{"formula": "beta-Si₃N₄ (0001) surface, 6.0 NH₂/nm² + 6.0 NH/nm²", "case": "reaction N-AlMe(OiPr)* + NH3 → N-Al(NH2)(OiPr)* + CH4 (co-reactant's ligand exchange; following N-H* + AlMe2(OiPr) → N-AlMe(OiPr)* + CH4; the grafted Al is bonded to one N and two NH2 of the surface), 1.50 nm² surface cell", "xc": "transition-state theory on rev-vdW-DF2//r2SCAN+rVV10", "remark": "r2SCAN+rVV10 missed its lab check on barriers; a lower path may exist", "log₁₀ of the first-order rate constant for reaction from the adsorbed state, in s⁻¹, at 300 °C": 3.9, "log₁₀ of the first-order rate constant for reaction from the adsorbed state, in s⁻¹, at 400 °C": 5.2}
{"formula": "α-cristobalite SiO₂(101) with 4.9 single Si-OH groups per nm²", "case": "reaction O-SiH2(NHtBu)* + NH3 → O-SiH2(NH2)* + tBuNH2 (co-reactant's ligand exchange; following O-H* + SiH2(NHtBu)2 → O-SiH2(NHtBu)* + tBuNH2; the grafted Si is bonded to one O of the surface), 1.63 nm² surface cell", "xc": "transition-state theory on ωB97M-V//r2SCAN+rVV10", "remark": "r2SCAN+rVV10 missed its lab check on barriers; a higher saddle may lie on the way; a lower path may exist; the products lie above the transition state", "log₁₀ of the first-order rate constant for reaction from the adsorbed state, in s⁻¹, at 300 °C": 3.7, "log₁₀ of the first-order rate constant for reaction from the adsorbed state, in s⁻¹, at 400 °C": 4.8}